Calculated properties

formula & symmetry & theory & remark & enthalpy of formation [eV/atom] \\
\hline
Mo$_5$Ag & No. 10 & PBEsol & - & 0.22 \\
ZrNiGe & No. 62 & LDA & doubtful: it includes the strain energy of another functional's geometry & -0.86 \\
V3Mo5 & P4/mmm & LDA & doubtful: it includes the strain energy of another functional's geometry & -0.11 \\
Al$_8$C$_2$S$_3$O$_5$ & No. 1 & HSE06 & - & -1.76 \\
KCaBr$_3$ & No. 148 & TM & doubtful: it includes the strain energy of another functional's geometry & -2.13 \\
Rh$_4$Pt$_5$ & No. 139 & HSE06 & doubtful: it includes the strain energy of another functional's geometry & -0.01 \\
Pd$_5$BiSe$_2$ & No. 139 & HSE06+D3(BJ) & doubtful: it includes the strain energy of another functional's geometry & -0.39 \\
Pb2Sn2SSe3 & P4mm & r2SCAN & doubtful: it includes the strain energy of another functional's geometry & -0.53 \\